First-principles data

Hf(0001) on 4H-type SiC(11−20)
functional: r2SCAN+rVV10
remark: this method failed its lab check
ideal work of separation (W_sep): 4.32 J m-2
metal–substrate work of adhesion W_a (not exceeding 2σ_metal): 4.32 J m-2
wetting angle: 6 deg